Task: estimate the r²SCAN+U result for Rb2Mn(HPO4)(H2PO4)F2 [P21, #4].
Answer: electron occupation of the 4p subshell per rubidium atom 6.0, centre of gravity of the occupied Rb 4p states with respect to the top of the valence band -8.83 eV, electron occupation of the 3d subshell per manganese atom 4.8, centre of gravity of the occupied Mn 3d states with respect to the top of the valence band -3.56 eV, electron occupation of the 1s subshell per hydrogen atom 0.4 and centre of gravity of the occupied H 1s states with respect to the top of the valence band -8.32 eV

Q: What does DFT-r2SCAN give for Ag2In6Sn [C2/m, #12]?
A: The electron occupation of the 4d subshell per silver atom is 9.7, the mean energy of the filled silver 4d states measured from the Fermi level is -5.45 eV, the electron occupation of the 5s subshell per indium atom is 1.3, the mean energy of the filled indium 5s states measured from the Fermi level is -5.05 eV, the electron occupation of the 5p subshell per indium atom is 1.9 and the mean energy of the filled indium 5p states measured from the Fermi level is -3.47 eV.

Q: What does r²SCAN+rVV10 give for MgCr2Te4 [Fd-3m, #227]?
A: The electron occupation of the 3d subshell per chromium atom is 4.8, the centre of gravity of the occupied Cr 3d states with respect to the top of the valence band is -2.29 eV, the electron occupation of the 5s subshell per tellurium atom is 1.8, the centre of gravity of the occupied Te 5s states with respect to the top of the valence band is -11.16 eV, the electron occupation of the 5p subshell per tellurium atom is 4.7 and the centre of gravity of the occupied Te 5p states with respect to the top of the valence band is -2.76 eV.

Q: What does DFT-r2SCAN give for Li4Y3NpSe8 [R-3m]?
A: The electron occupation of the 4d subshell per yttrium atom is 1.8, the electron occupation of the 6d subshell per neptunium atom is 2.0, the electron occupation of the 5f subshell per neptunium atom is 4.2, the centre of gravity of the occupied Np 5f states with respect to the top of the valence band is -0.36 eV, the electron occupation of the 4p subshell per selenium atom is 4.8 and the centre of gravity of the occupied Se 4p states with respect to the top of the valence band is -2.82 eV.